Computed values

Task: estimate the r²SCAN+SOC result for lanthanum tantalate (space group Pbca) (-1.2% (001) biaxial strain).
Answer: theoretical band gap 3.15 eV

Task: estimate the OFR2 result for WRh2MnO8 (space group P2/m).
Answer: theoretical band gap 0.00 eV